Simulation summary

CsYZnSe3 in Cmcm
functional: DFT-r2SCAN
hole mass in the lightest direction: 0.29 mₑ
hole mass in the heaviest direction: 5.91 mₑ
density-of-states mass of the holes: 1.28 mₑ
holes' distance to the next band at their edge: 0.13 eV
holes' least distance to the next band, among the states near their edge: 0.06 eV
distance from the holes' edge to the other spin's: 0.00 eV

rosiaite-type lead metaantimonate
functional: a calculation of effective masses (r²SCAN on HSE06+D3's structure, without spin-orbit coupling)
hole mass in the lightest direction: 0.51 mₑ
hole mass in the heaviest direction: 0.91 mₑ
holes' distance to the next band at their edge: 1.69 eV
electrons' least distance to the next band, among the states near their edge: 2.79 eV
holes' least distance to the next band, among the states near their edge: 1.51 eV